DFT results

TS of water-induced Ta–O bond cleavage in TaO(OH)₂–OTaO(OH)₂, a Ta₂O₅ cluster model, in aqueous solution, 3 further explicit waters, in pure water, hydrolysis; at this point: Ta-O breaks and H transfer; B3LYP-D4/C-PCM; d(Ta–O) for the bond to the leaving group: 2.776 Å; magnitude of the unstable-mode frequency: 59 cm^-1
metathesis reaction TaH₂(CH₃O)₃ + SiH₄ → TaH₃(CH₃O)₂ + SiH₃OCH₃ in the gas phase; ωB97X-D3(BJ); bond length r(Ta–O) (reactant 1, reacting bond): 1.88 Å; BO_Mayer(Ta–O) of the reacting bond in reactant 1: 1.15; Hirshfeld charge q_Ta in reactant 1: 0.70 e; Si–H interatomic distance for the bond undergoing reaction in the second reactant: 1.48 Å; Mayer bond order in reactant 2 of the Si–H bond involved in the reaction: 0.96; Si Hirshfeld charge (reactant 2): 0.29 e
product-side complex in the gas-phase protolytic ligand exchange Ta(CH₃O)₅ + HCl → Ta(CH₃O)₄Cl + CH₃OH, singlet; ωB97X-D3(BJ); distance between the Ta and O atoms whose bond is broken in the reaction: 2.34 Å; tantalum-oxygen bond order from Mayer analysis for the bond that the reaction breaks: 0.32; distance between the H and Cl atoms whose bond is broken in the reaction: 2.39 Å; hydrogen-chlorine bond order from Mayer analysis for the bond that the reaction breaks: 0.05; distance between the Ta and Cl atoms that become bonded in the reaction: 2.47 Å; Mayer bond order of the new Ta–Cl bond made by the reaction: 0.80
gas-phase proton-transfer reaction Ta(OH)₃Br₂ + H₂O → Ta(OH)₄Br + HBr; ωB97X-D3(BJ); length of the newly formed Ta–O bond in the first product: 1.90 Å; first-product Mayer bond order for the newly created Ta–O bond: 1.18; q_Ta (Hirshfeld, product 1): 0.82 e; length of the new hydrogen–bromine bond in the second reaction product: 1.42 Å; Mayer's bond order for the new hydrogen-bromine bond in the second-listed product: 0.99
gas-phase protolysis Ta((CH3)3CN)(N(CH3)2)3 + CH3OH → Ta((CH3)3CN)(N(CH3)2)2(CH3O) + HN(CH3)2; ωB97X-D3(BJ); length of the newly formed Ta–O bond in the first product: 1.92 Å; first-product Mayer bond order for the newly created Ta–O bond: 1.03; q_Ta (Hirshfeld, product 1): 0.70 e; length of the new hydrogen–nitrogen bond in the second reaction product: 1.01 Å; Mayer's bond order for the new hydrogen-nitrogen bond in the second-listed product: 0.98